Calculated properties

Ba(OH)2·H2O (space group Pm); r²SCAN+rVV10, fully quasi-harmonic; fully quasi-harmonic mean linear thermal expansivity at T = 300 K computed with r2SCAN 34.6 ×10⁻⁶ K⁻¹
InNdLi2 (space group #225); r2SCAN; fully quasi-harmonic mean linear thermal expansivity at T = 300 K computed with r2SCAN 21.8 ×10⁻⁶ K⁻¹; absolute ratio of negative- to positive-Grüneisen mode contributions to thermal expansion at 300 K, calculated with r²SCAN 0.0 %
lutetium oxyhydroxide (LuO(OH)) (space group #31); r²SCAN+D4; fully quasi-harmonic mean linear thermal expansivity at T = 300 K computed with r2SCAN 7.5 ×10⁻⁶ K⁻¹; r2SCAN phonon-mode CTE compensation ratio −α_neg/α_pos at 300 K 4 %
CrCuBaS3 (space group #63); r2SCAN; fully quasi-harmonic mean linear thermal expansivity at T = 300 K computed with r2SCAN 16.2 ×10⁻⁶ K⁻¹; r2SCAN phonon-mode CTE compensation ratio −α_neg/α_pos at 300 K 0.0 %